Computed values

Q: What does PET-OMat-S (machine-learned potential) give for La3NbO7 (space group Pnma) (+2.4% biaxial strain in the (100) plane)?
A: The E(ε) − E(0) is 10.25 meV/atom and the mean in-plane stress (negative in compression) is 4.325 GPa.

Task: estimate the DFT-PBEsol result for SnCd₂GeAs₄ (space group C2, monoclinic).
Answer: ΔE relative to the I4̄2m configuration -34.90 meV/atom

Task: estimate the PET-MAD-S 1.6+D3(BJ) (machine-learned potential) result for Cs4MgCdSn2 (space group C2/m).
Answer: atomic volume 45.8 Å^3/atom

Task: estimate the vdW-DF-cx result for IrNi2Cu2Al5 (space group P4mm).
Answer: atomic volume 12.6 Å^3/atom

Task: estimate the WC result for W₂ZnLa₂Pb₂O₁₂ (space group R3̄, rhombohedral) (remark: doubtful: it includes the strain energy of another functional's geometry).
Answer: enthalpy of formation -2.33 eV per atom

Task: estimate the AM05 result for Al₄Pd₂Sc₃ (space group P6̄, hexagonal).
Answer: atomic volume 17.5 Å^3/atom

Task: estimate the MACE-MPA-0 (machine-learned potential) result for AgCo₇ (space group Fmm2, orthorhombic) ((001) plane strained biaxially by +3%).
Answer: E(ε) − E(0) 18.65 meV/atom and mean in-plane stress (negative in compression) 8.026 GPa

Task: estimate the PBEsol+SOC result for PtVSe₂Te₂ (space group P3̄m1, trigonal).
Answer: net magnetic moment μ 0.21 μB/atom

Q: What does DFT-r2SCAN give for AlGa₂InSb₄ (space group Fmm2, orthorhombic)?
A: The median of the energy distribution of optical transitions is 3.350 eV and the ΔE relative to the I4̄ configuration is 2.101 meV/atom.

Task: estimate the SG4 result for AuAgLi₈Br₆ (space group Immm, orthorhombic).
Answer: calculated minimum direct energy gap 0.850 eV

Q: What does DFT-r2SCAN give for Ag₂PtY₃ (space group P4/mmm, tetragonal)?
A: The elastic stiffness constant C33 is 118.2 GPa, the elastic stiffness constant C44 is 33.62 GPa, the polycrystalline Poisson's ratio ν (Hill average) is 0.323, the longitudinal sound velocity vl (polycrystalline) is 3.963 km/s, the transverse wave speed cT in a polycrystalline solid is 2.027 km/s and the θD^el is 238.1 K.

Q: What does PBE0 give for antiperovskite SnCa₃O (space group Pm3̄m, cubic) ((110) plane strained biaxially by -1.5%)?
A: The calculated Eg is 0.97 eV.

Task: estimate the HSE06+D3(BJ) result for C₂As₂F₁₂N₂Te₄ (space group P2₁/c, monoclinic) (at p = 1 GPa) (remark: doubtful).
Answer: hole conductivity effective mass (directional harmonic mean) 3.443 m₀

Q: What does SevenNet-0 (machine-learned potential) give for NiPdGe₂ (space group P2₁/m, monoclinic) (at p = 3 GPa)?
A: The atomic volume is 14.7 Å^3/atom.

Q: What does LC-ωPBE give for Mg₂GeSe₄ (space group Fd3̄m, cubic) ((001) plane strained biaxially by +1.5%) (remark: doubtful: the cell may not be fully relaxed)?
A: The mean in-plane stress (negative in compression) is 1.075 GPa.

Task: estimate the rev-vdW-DF2 result for OsHBr₂Cl₄ (space group C2/m, monoclinic) ((100) plane strained biaxially by -3%, remaining dimensions unchanged).
Answer: net magnetic moment μ 0.38 μB/atom

Task: estimate the DFT-PBEsol result for Sc4AsS4 (space group C2/m) (+1.5% uniaxial strain along [100]).
Answer: atomic volume 19.8 Å^3/atom

Q: What does DFT-HSE06 give for bcc V ((111) plane strained biaxially by -2%)?
A: The N(E) within ~0.2 eV of EF is 1.333 states/eV per atom, the ⟨vF⟩ is 4.919 10⁵ m/s, the E(ε) − E(0) is -1.098 meV/atom and the mean in-plane stress (negative in compression) is 1.241 GPa.

Task: estimate the SCAN result for BaSi₇P₁₀ (space group P1, triclinic).
Answer: hole conductivity effective mass (directional harmonic mean) 1.240 m₀

Task: estimate the vdW-DF3-opt2 result for TlZnSbBr6 (space group P312) (on the lattice of TlCdSbBr6) (remark: doubtful).
Answer: electron effective mass m* 1.45 m₀

Q: What does DFT-HSE06 give for AlNbHf₂ (space group Cmcm, orthorhombic)?
A: The atomic volume is 19.4 Å^3/atom.

Q: What does AM05 give for A15 AlNb₃ (at p = 1.5 GPa)?
A: The atomic volume is 16.8 Å^3/atom.

Q: What does DFT-PBEsol give for Lu₂TeS (space group R3̄m, rhombohedral)?
A: The atomic volume is 22.3 Å^3/atom.

Q: What does PET-MAD-S 1.6 (machine-learned potential) give for Fr2HfCl6 (space group P-3m1)?
A: The lowest zone-centre optic mode frequency (negative when imaginary) is 38.59 1/cm.